Calculated properties

* 2×1 reconstruction of the clean Si(001) surface, reaction H2S(g) → SH* + H* (dissociative adsorption) at facing atoms of two dimer rows (bare Si and bare Si), lateral cell area of 2.36 nm²: r²SCAN+rVV10 (remark: a state with two lone dangling bonds may have a lower, spin-polarized form) length of the new S-Si bond in the product 2.15 Å, length of the new H-Si bond in the product 1.49 Å